formula & case & theory & remark & result \\
\hline
amorphous In-Ga-Zn oxide (In:Ga:Zn = 2:1:2) & Ga atom (bonded to 4 O; 3.54 Å from the defect) at an O vacancy (charge +2; the missing O was bonded to 2 In and 1 Zn; nearest metals In at 2.2 Å, In at 2.3 Å, Zn at 2.5 Å, Zn at 2.9 Å and Ga at 3.5 Å) & r2SCAN & such values missed their lab check; a learned potential made the glass & ⁷¹Ga NMR quadrupolar coupling parameter C_Q 24.2 MHz; quadrupolar asymmetry parameter ηQ 0.47 \\
a-In–Ga–Zn–O with cation ratio In:Ga:Zn = 2:3:1 & Ga atom (bonded to 4 O; 2.79 Å from the defect) at interstitial H (charge -1; as a hydroxyl; nearest metals Ga at 2.4 Å, Ga at 2.8 Å, Zn at 2.8 Å, In at 2.9 Å and In at 3.1 Å) & r2SCAN & such values missed their lab check; a learned potential made the glass; it may ionize in a larger cell; metals trap two of the electrons, and in HSE06 such forms are almost never as stable as charge +1; includes a lasting rearrangement of the glass; the sign means little, as η is near 1 & ⁷¹Ga NMR quadrupolar coupling parameter C_Q 16.8 MHz; quadrupolar asymmetry parameter ηQ 0.96 \\
amorphous Ga2O3 & Ga atom (bonded to 4 O; 3.37 Å from the defect) at interstitial H (charge +1; as a hydroxyl; nearest metals Ga at 2.4 Å, Ga at 2.4 Å, Ga at 2.6 Å, Ga at 2.7 Å and Ga at 3.4 Å) & LAK on r2SCAN geometries & such values missed their lab check; a learned potential made the glass & ⁷¹Ga NMR quadrupolar coupling parameter C_Q 20.9 MHz \\
amorphous In-Ga oxide (In:Ga = 1:5) & Ga atom (with a share of the trapped electrons; neighbours O at 1.89, 1.89 and 1.93 Å; H at 2.02 Å; nearest metal In at 2.70 Å; 1.59 Å from the defect) at an O vacancy holding one H (charge -1; as H on metal; the missing O was bonded to 1 In and 2 Ga; nearest metals Ga at 1.6 Å, Ga at 2.0 Å, In at 2.2 Å, Ga at 3.3 Å and Ga at 3.3 Å) & r2SCAN & such values missed their lab check; a learned potential made the glass; metals trap two of the electrons, and in HSE06 such forms are almost never as stable as charge +1 & ⁷¹Ga NMR quadrupolar coupling parameter C_Q 24.5 MHz; quadrupolar asymmetry parameter ηQ 0.14 \\
amorphous GaZnO_x (Ga/Zn = 2/1) & Ga atom (bonded to 5 O; 2.73 Å from the defect) at interstitial H (charge -1; as a hydroxyl; nearest metals Zn at 2.2 Å, Zn at 2.5 Å, Ga at 2.5 Å, Ga at 2.7 Å and Ga at 2.7 Å) & r2SCAN & such values missed their lab check; a learned potential made the glass; the structure isn't a minimum in HSE06; metals trap two of the electrons; includes a lasting rearrangement of the glass & ⁷¹Ga NMR quadrupolar coupling parameter C_Q -17.3 MHz; quadrupolar asymmetry parameter ηQ 0.55 \\
amorphous InGaZnO4 quenched at 3 K/ps & Ga atom (bonded to 4 O; to 5 O without the defect; 2.32 Å from the defect) at an O vacancy (charge +2; the missing O was bonded to 2 In, 1 Ga and 1 Zn; nearest metals Zn at 2.3 Å, Ga at 2.3 Å, In at 2.4 Å, In at 2.4 Å and Zn at 3.7 Å) & LAK on r2SCAN geometries & such values missed their lab check; a learned potential made the glass & ⁷¹Ga NMR quadrupolar coupling parameter C_Q 27.2 MHz \\
amorphous InGaO_x (In/Ga = 2/1) & Ga atom (bonded to 4 O; 2.69 Å from the defect) at interstitial H (charge +1; as a hydroxyl; nearest metals Ga at 2.4 Å, In at 2.6 Å, Ga at 2.7 Å, In at 2.7 Å and Ga at 2.8 Å) & r2SCAN & such values missed their lab check; a learned potential made the glass & ⁷¹Ga NMR quadrupolar coupling parameter C_Q -14.3 MHz; quadrupolar asymmetry parameter ηQ 0.75 \\
amorphous GaZnO_x (Ga/Zn = 5/1) & Ga atom (bonded to 4 O; 2.93 Å from the defect) at an O vacancy holding two H (charge +2; as one H on metal and a hydroxyl; the missing O was bonded to 3 Ga; nearest metals Ga at 1.9 Å, Ga at 2.0 Å, Ga at 2.1 Å, Zn at 3.0 Å and Ga at 3.1 Å) & r2SCAN & such values missed their lab check; a learned potential made the glass & ⁷¹Ga NMR quadrupolar coupling parameter C_Q 22.6 MHz; quadrupolar asymmetry parameter ηQ 0.26 \\
amorphous Ga-Zn oxide (Ga:Zn = 1:1) & Ga atom (bonded to 4 O; 3.84 Å from the defect) at an O vacancy (charge +2; the missing O was bonded to 1 Ga and 3 Zn; nearest metals Ga at 2.1 Å, Zn at 2.2 Å, Zn at 2.3 Å, Zn at 2.4 Å and Zn at 3.7 Å) & r2SCAN & such values missed their lab check; a learned potential made the glass & ⁷¹Ga NMR quadrupolar coupling parameter C_Q 20.4 MHz; quadrupolar asymmetry parameter ηQ 0.41 \\
a-In–Ga–Zn–O with cation ratio In:Ga:Zn = 1:3:6 & Ga atom (bonded to 4 O; 3.24 Å from the defect) at an O vacancy holding one H (charge -1; as H on metal; the missing O was bonded to 1 Ga and 3 Zn; nearest metals Zn at 1.7 Å, Ga at 1.8 Å, Zn at 2.1 Å, Zn at 2.1 Å and Ga at 3.4 Å) & LAK on r2SCAN geometries & such values missed their lab check; a learned potential made the glass; it may ionize in a larger cell; metals trap two of the electrons, and in HSE06 such forms are almost never as stable as charge +1 & ⁷¹Ga NMR quadrupolar coupling parameter C_Q 15.5 MHz \\
amorphous InGaO_x (In/Ga = 1/2) & Ga atom (bonded to 4 O; 3.89 Å from the defect) at interstitial H (charge +1; as a hydroxyl; nearest metals Ga at 2.3 Å, In at 2.6 Å, In at 2.6 Å, Ga at 2.7 Å and Ga at 2.7 Å) & r2SCAN & such values missed their lab check; a learned potential made the glass & ⁷¹Ga NMR quadrupolar coupling parameter C_Q 17.6 MHz; quadrupolar asymmetry parameter ηQ 0.86 \\
amorphous GaZnO_x (Ga/Zn = 1/2) & Ga atom (with a share of the trapped electrons; neighbours O at 1.90, 1.91 and 1.94 Å; nearest metal Zn at 2.44 Å; 2.34 Å from the defect) at interstitial H (charge -1; as a hydroxyl; nearest metals Ga at 2.3 Å, Ga at 2.5 Å, Ga at 2.5 Å, Zn at 3.0 Å and Zn at 3.5 Å) & HSE06 on r2SCAN geometries & such values missed their lab check; a learned potential made the glass; metals trap two of the electrons, and in HSE06 such forms are almost never as stable as charge +1 & ⁷¹Ga NMR quadrupolar coupling parameter C_Q -25.3 MHz; quadrupolar asymmetry parameter ηQ 0.32 \\
a-In–Ga–Zn–O with cation ratio In:Ga:Zn = 3:1:2 & Ga atom (bonded to 4 O; 3.41 Å from the defect) at an O vacancy holding two H (charge +2; as one H on metal and a hydroxyl; the missing O was bonded to 1 In and 2 Zn; nearest metals Zn at 1.9 Å, Zn at 2.0 Å, In at 2.1 Å, In at 3.3 Å and Ga at 3.4 Å) & HSE06 on r2SCAN geometries & such values missed their lab check; a learned potential made the glass & ⁷¹Ga NMR quadrupolar coupling parameter C_Q 22.1 MHz \\
a-In–Ga–Zn–O with cation ratio In:Ga:Zn = 1:4:1 & Ga atom (bonded to 4 O; 3.38 Å from the defect) at an O vacancy holding one H (charge +1; as H on metal; the missing O was bonded to 1 In and 2 Ga; nearest metals Ga at 2.1 Å, In at 2.5 Å, Ga at 2.6 Å, Ga at 3.2 Å and Ga at 3.4 Å) & HSE06 on r2SCAN geometries & such values missed their lab check; a learned potential made the glass & ⁷¹Ga NMR quadrupolar coupling parameter C_Q 14.3 MHz \\
amorphous In-Ga-Zn oxide (In:Ga:Zn = 1:3:2) & Ga atom (bonded to 5 O; 2.30 Å from the defect) at interstitial H (charge +1; as a hydroxyl; nearest metals Zn at 2.3 Å, Ga at 2.3 Å, Zn at 2.8 Å, Ga at 2.9 Å and Ga at 3.0 Å) & HSE06 on r2SCAN geometries & such values missed their lab check; a learned potential made the glass; includes a lasting rearrangement of the glass & ⁷¹Ga NMR quadrupolar coupling parameter C_Q -24.1 MHz \\
a-In–Ga–Zn–O with cation ratio In:Ga:Zn = 1:2:1 & Ga atom (bonded to 4 O at 1.83 to 1.87 Å), defect-free, melt-quenched sample 8 & r2SCAN with semicore states & such values missed their lab check; a learned potential made the glass & ⁷¹Ga NMR quadrupolar coupling parameter C_Q 13.3 MHz \\
a-In–Ga–Zn–O with cation ratio In:Ga:Zn = 3:2:1 & Ga atom (with a share of the trapped electrons; neighbours O at 1.81, 1.88 and 1.89 Å; nearest metal Zn at 2.70 Å; 3.35 Å from the defect) at interstitial H (charge -1; as a hydroxyl; nearest metals Zn at 2.2 Å, Zn at 2.4 Å, Zn at 2.5 Å, In at 3.0 Å and In at 3.1 Å) & LAK on r2SCAN geometries & such values missed their lab check; a learned potential made the glass; the structure isn't a minimum in HSE06; it may ionize in a larger cell; metals trap two of the electrons, and in HSE06 such forms are almost never as stable as charge +1 & ⁷¹Ga NMR quadrupolar coupling parameter C_Q 16.5 MHz; quadrupolar asymmetry parameter ηQ 0.24 \\
amorphous Ga-Zn oxide (Ga:Zn = 1:5) & Ga atom (with a share of the trapped electrons; neighbours O at 1.85, 1.85 and 1.90 Å; nearest metal Zn at 2.53 Å; 2.56 Å from the defect) at interstitial H (charge -1; as a hydroxyl; nearest metals Zn at 2.3 Å, Zn at 2.4 Å, Zn at 2.6 Å, Ga at 2.6 Å and Zn at 2.6 Å) & LAK on r2SCAN geometries & such values missed their lab check; a learned potential made the glass; metals trap two of the electrons, and in HSE06 such forms are almost never as stable as charge +1; includes a lasting rearrangement of the glass & ⁷¹Ga NMR quadrupolar coupling parameter C_Q 8.6 MHz; quadrupolar asymmetry parameter ηQ 0.83 \\